First-principles data

| formula | symmetry | system | expt. | functional | result |
|---|---|---|---|---|---|
| Ga₄N₃P | I4̄2m | C_{N} (site 2 of 2), 8.33% C | - | r2SCAN meta-GGA | unit-cell edge length a 4.747 angstrom; lattice constant c 9.510 angstrom; average distance from the impurity site to the 4 nearest atoms 2.001 angstrom; lattice volume change on a per-atom basis 0.418 % |
| Fe2Si | P4/mmm | - | - | DFT (PBEsol) | unit-cell edge length a 2.768 angstrom; lattice constant c 8.174 angstrom |
| SnGeSi₂O₈ | P2 | - | - | HSE06 hybrid DFT | unit-cell edge length a 4.315 angstrom; b-axis lattice constant 5.260 angstrom; lattice constant c 4.746 angstrom |
| Y₃Ir₂RhZn₃ | P6̄2m | Pd_{Ir}, 8.33% Pd | - | r2SCAN meta-GGA | unit-cell edge length a 7.077 angstrom; lattice constant c 3.921 angstrom; average distance from the impurity site to the 9 nearest atoms 2.886 angstrom; lattice volume change on a per-atom basis 0.189 % |
| ordered Cd₀.₈Hg₀.₂Te | Cm | - | - | r2SCAN meta-GGA | unit-cell edge length a 15.38 angstrom; b-axis lattice constant 4.643 angstrom; lattice constant c 11.36 angstrom |
| AlB2As2Sb | P3m1 | - | - | HSE06 hybrid DFT | unit-cell edge length a 6.393 angstrom; b-axis lattice constant 3.691 angstrom; lattice constant c 9.216 angstrom; density 4.890 g/cm3; nearest-neighbor distance averaged over all atoms 2.204 angstrom; mean shortest distance from As to any other atom 2.153 angstrom |
| Heusler Co₂FeSi | - | - | a = 5.66 Å (L2_1, single crystal, Laue diffraction) | DFT (PBEsol) | unit-cell edge length a 5.566 angstrom |
| Mg₃PdGa | Pmmn | - | - | r2SCAN meta-GGA | unit-cell edge length a 4.452 angstrom; b-axis lattice constant 7.871 angstrom; lattice constant c 5.359 angstrom; density 4.405 g/cm3; nearest-neighbor distance averaged over all atoms 2.608 angstrom; avg. distance from Ga to its 10 NNs 2.842 angstrom |
| Ga2Se5 | I4/m | - | - | r2SCAN meta-GGA | unit-cell edge length a 7.415 angstrom; lattice constant c 6.453 angstrom |
| GdCuGe | P6₃/mmc | Si_{Ge}, 1 in 8 | - | DFT (PBEsol) | unit-cell edge length a 4.180 angstrom; lattice constant c 7.479 angstrom; average distance from the impurity site to the 3 nearest atoms 2.369 angstrom; lattice volume change on a per-atom basis -0.318 % |
| V₂W₄CN₅ | P3m1 | S_{N} (site 5 of 5), 5% S | - | r2SCAN meta-GGA | unit-cell edge length a 2.827 angstrom; average distance from the impurity site to the 6 nearest atoms 2.518 angstrom |
| CaZnAsCl | - | atomically thin sheet | - | r2SCAN meta-GGA | unit-cell edge length a 4.133 angstrom; vertical distance between the top and bottom atoms 9.786 angstrom |